Computed values

[HSE06-D3(BJ)//r²SCAN+rVV10] HfO2(-111) (monoclinic, chlorinated surface, 9.2 Cl/nm²), reaction Hf* + 4 Cl* + 4 Hacac(g) → Hf vacancy + Hf(acac)4(g) + 4 HCl(g) at a top Hf atom (originally bonded to 4 O and 3 Cl), lateral cell area of 1.31 nm² (remark: r2SCAN+rVV10 missed its lab check on which materials etch; includes the strain of a crowded layer; may include a rearrangement of the surface): overall reaction energy per atom removed = 1.44 eV
[r²SCAN with semicore states] melt-quenched amorphous InGaZnO4 (quench rate 3 K/ps), O atom (bonded to 2 In, 1 Ga and 1 Zn at 1.99 to 2.34 Å), defect-free, melt-quenched sample 4 (remark: such values missed their lab check; a learned potential made the glass): quadrupole coupling C_Q of ¹⁷O = 4.99 MHz
[HSE06 on r²SCAN geometries] amorphous indium gallium zinc oxide with an atomic ratio of In:Ga:Zn = 4:2:3, O atom (bonded to 3 In and 1 Ga at 1.87 to 2.22 Å), defect-free, melt-quenched sample 3 (remark: such values missed their lab check; a learned potential made the glass): quadrupole coupling C_Q of ¹⁷O = -2.07 MHz
[binary-encounter-Bethe (BEB) theory on Hartree-Fock orbitals with an ωB97M-V threshold] gaseous Zr(allyl)Cl3, name: (allyl)trichlorozirconium (remark: not checked against measurements; Hartree-Fock's electronic state may differ from DFT's): total electron-impact ionization cross section at 70 eV = 19.6 Å², total electron-impact ionization cross section at 100 eV = 19.0 Å², total electron-impact ionization cross section at 200 eV = 14.9 Å², total electron-impact ionization cross section at 500 eV = 8.68 Å², total electron-impact ionization cross section at 1000 eV = 5.24 Å²